Crystal & System & Functional & Ionization potential [eV] \\
\hline
B2 N1 P1 & 2D sheet, uniaxially strained by +0.8% along a shortest lattice vector & DFT-HSE06 & 5.66 \\